Formula	Symmetry	System	Theory	Remark	Result
Rb2OsO4	I-42m	(101) surface, 5.1 Å film	sX-LDA	-	electron affinity 2.55 eV
HgBiAs	R3m	(11-20) surface, 4.0 Å film	GGA-PBEsol	-	average nearest-neighbour interatomic distance 2.723 Å; slab thickness between the outermost nuclei 1.927 Å; shortest interatomic distance 2.698 Å
NpN (neptunium nitride)	Fm-3m	neutral Np vacancy, calculated in a cell of 32 atoms	GGA-PBEsol	doubtful	total magnetic moment per cell 43.63 μ_B
kaliochalcite (KH3Cu2S2O10)	-	Au atom occupying a Cu lattice site, 1 out of 4	WC	-	maximum spin magnetic moment on a single atom 0.568 μ_B